Simulation summary

r2SCAN+rVV10 run on unsupported 3-cation-layer ZrO₂ (111) slab cleaved from the centrosymmetric orthorhombic Pbcn phase, indexed on a 5.0 × 5.6 × 5.2 Å cell, bare (remark: not checked against measurements; the Pbcn crystal isn't quite a minimum; it may have no barrier to the lower form; only metastable) finished: average bond length of 2-fold coordinated O at the surface with the lower vacuum level = 2.02 Å, average Bader charge of O bonded to 2 cations at the surface with the lower vacuum level = -1.27 e, average bond length of 3-fold coordinated O at the surface with the lower vacuum level = 2.14 Å, average Bader charge of O bonded to 3 cations at the surface with the lower vacuum level = -1.33 e, average bond length of 4-fold coordinated O at the surface with the lower vacuum level = 2.28 Å, average Bader charge of O bonded to 4 cations at the surface with the lower vacuum level = -1.40 e
r2SCAN+rVV10 run on slab model of the antipolar orthorhombic Pbca HfO₂ (100) surface (free-standing, 6 cation layers), indexed on a 10.0 × 5.2 × 5.0 Å cell, at -3% biaxial strain, bare (remark: not checked against measurements; it may have no barrier to the lower form; only metastable) finished: average metal–oxygen bond distance for O bonded to 2 cations on the side with the higher vacuum level = 2.00 Å, average partial charge (Bader) of O with cation coordination number 2 at the higher-vacuum-level termination = -1.27 e, average metal–oxygen bond distance for O bonded to 3 cations on the side with the higher vacuum level = 2.09 Å, average partial charge (Bader) of O with cation coordination number 3 at the higher-vacuum-level termination = -1.31 e